Simulation summary

At the PET-OMat-S (machine-learned potential) level, tetragonal Pd3Al2(110) (I4/mmm, no. 139) (slab thickness = 4.4 Å) shows a surface energy of 1.21 J m-2. At the r²SCAN level, tetragonal scheelite bismuth vanadate(001) (slab thickness = 5.8 Å) (remark: doubtful: it includes the strain energy of another functional's geometry) shows a surface energy of 0.38 J m-2. At the rigid-ion Morse (force field) level, the (100) surface of MgZnO2 (Cmmm) (3.9 Å film) shows a surface energy of 3.01 J m-2. At the PW91 level, the (010) surface of RbKCu2O4 (Amm2) (7.0 Å film) (remark: doubtful: it includes the strain energy of another functional's geometry) shows a surface energy of 0.32 J m-2. At the GGA-PBE level, trigonal Cu2Pt(11-20) (P-3m1, no. 164) (slab thickness = 5.4 Å) shows a surface energy of 1.70 J m-2. According to RPBE, cubic CdAuMg2(110) (Fm-3m, no. 225) (slab thickness = 7.1 Å) (remark: doubtful: it includes the strain energy of another functional's geometry) has a surface energy of 0.45 J m-2. At the DFT-LDA level, the (001) surface of rock-salt RbCl (Fm-3m) (13.4 Å film) (remark: doubtful: it includes the strain energy of another functional's geometry) shows a surface energy of 0.17 J m-2. At the r2SCAN+SOC level, tetragonal BiPdHf(110) (I4mm, no. 107) (slab thickness = 14.3 Å) (remark: doubtful: it includes the strain energy of another functional's geometry) shows a surface energy of 1.01 J m-2. At the MACE-MPA-0 (machine-learned potential) level, orthorhombic Ni3CoFe3(100) (Imm2, no. 44) (slab thickness = 4.9 Å) shows a surface energy of 2.36 J m-2. At the PET-OMAD-S (machine-learned potential) level, the (010) surface of AuIn2Sn2 (Fmm2) (7.3 Å film) (remark: doubtful) shows a surface energy of 0.46 J m-2. According to GGA-PBEsol, monoclinic SnGeSb2Se2Te3(010) (Cm, no. 8) (slab thickness = 8.9 Å) has a surface energy of 0.27 J m-2. According to PET-OMAD-S+D3(BJ) (machine-learned potential), the (11-20) surface of GaAlN2 (P3m1) (6.3 Å film) has a surface energy of 2.50 J m-2. At the PBE+D3(BJ) level, the (11-20) surface of rhombohedral KSbO3 (potassium metaantimonate) (R-3, no. 148) (slab thickness = 5.5 Å) (remark: doubtful: it includes the strain energy of another functional's geometry) shows a surface energy of 0.77 J m-2. According to SevenNet-0 (machine-learned potential), monoclinic GeSiO4(010) (P21/c, no. 14) (slab thickness = 8.6 Å) has a surface energy of 0.85 J m-2. According to GGA-PBE, monoclinic NiPdGe2(010) (P21/m, no. 11) (slab thickness = 5.3 Å) has a surface energy of 1.13 J m-2. According to PET-OMAD-S (machine-learned potential), the (100) surface of HfZrSi2 (Pmn21) (3.8 Å film) has a surface energy of 2.05 J m-2. At the DFT-LDA level, the (001) surface of ScZr2C3 (I4/mmm) (6.9 Å film) shows a surface energy of 1.96 J m-2. According to PET-MAD-S 1.6 (machine-learned potential), the (010) surface of orthorhombic ZrP2 (zirconium diphosphide) (Pnma, no. 62) (slab thickness = 3.5 Å) has a surface energy of 1.00 J m-2. According to GGA-PBEsol, fcc cobalt(111) (slab thickness = 10.0 Å) has a surface energy of 2.51 J m-2. In experiments on Co (Fm-3m), the mean surface energy is 2.282 J/m² (high temperature, near melting point). At the PBEsol+D3 level, the (001) surface of tetragonal LiAlO2 (lithium aluminate) (P41212, no. 92) (slab thickness = 14.1 Å) (remark: doubtful: it includes the strain energy of another functional's geometry) shows a surface energy of 2.12 J m-2. At the WC level, the (100) surface of PdSeS (Pca21) (8.8 Å film) (remark: doubtful: it includes the strain energy of another functional's geometry) shows a surface energy of 0.46 J m-2. At the GGA-PBEsol level, the (10-10) surface of trigonal KAlMo2O8 (potassium aluminum molybdate) (P-3m1, no. 164) (slab thickness = 9.7 Å) (remark: doubtful: it includes the strain energy of another functional's geometry) shows a surface energy of 1.99 J m-2. According to PET-OMat-S (machine-learned potential), monoclinic FeCo(010) (P21/m, no. 11) (slab thickness = 11.8 Å) has a surface energy of 2.34 J m-2. At the DFT-LDA level, rhombohedral AlGa4P5(11-20) (R3m, no. 160) (slab thickness = 5.8 Å) (remark: doubtful: it includes the strain energy of another functional's geometry) shows a surface energy of 1.10 J m-2. At the GGA-PBE level, the (010) surface of MgCd2S3 (Imm2) (12.2 Å film) (remark: doubtful: it includes the strain energy of another functional's geometry) shows a surface energy of 0.40 J m-2. At the PET-OMat-S (machine-learned potential) level, tetragonal CoIrYSi2(100) (I-4m2, no. 119) (slab thickness = 4.0 Å) shows a surface energy of 1.92 J m-2. At the GGA-PBE level, the (11-20) surface of Ga3P2As (P3m1) (3.9 Å film) (remark: doubtful: it includes the strain energy of another functional's geometry) shows a surface energy of 0.51 J m-2. At the PET-OMat-S (machine-learned potential) level, cubic zirconium nitride(001) (slab thickness = 9.1 Å) shows a surface energy of 1.16 J m-2. At the PET-OMAD-S (machine-learned potential) level, the (110) surface of HfSnS4 (Imma) (5.1 Å film) shows a surface energy of 0.44 J m-2. According to GGA-PBEsol, orthorhombic InPd2As(100) (Pmn21, no. 31) (slab thickness = 3.5 Å) (remark: doubtful: it includes the strain energy of another functional's geometry) has a surface energy of 1.04 J m-2. According to GGA-PBEsol, tetragonal TiHfN2(110) (P4/mmm, no. 123) (slab thickness = 4.4 Å) (remark: doubtful: it includes the strain energy of another functional's geometry) has a surface energy of 1.76 J m-2. According to GGA-PBEsol, cubic MnV(110) (Pm-3m, no. 221) (slab thickness = 10.2 Å) (remark: doubtful: it includes the strain energy of another functional's geometry) has a surface energy of 3.43 J m-2.